First-principles data

Within PET-OMat-S (machine-learned potential), trigonal HfNbVN₃ (No. 149) is found to have a formation energy per atom of -1.12 eV/atom.

CaCdCu4O6 (Pmm2) was studied in PBEsol, where its B_0 equals 78 GPa.

monoclinic HfTa₂Pt₂S₁₀ (No. 12) was studied in HSE06+D3(BJ), where its computed energy gap equals 0.00 eV.

tetragonal Nb₂Mo₂V₃CrC₄ (No. 107) was studied in r²SCAN, where its calculated density equals 7.492 g/cm^3, its average nearest-neighbor distance equals 2.028 Å, its a-axis lattice constant equals 4.411 Å, its unit cell dimension c equals 14.37 Å, its mean shortest distance from Cr to any other atom equals 1.937 Å and its mean shortest distance from V to any other atom equals 1.969 Å.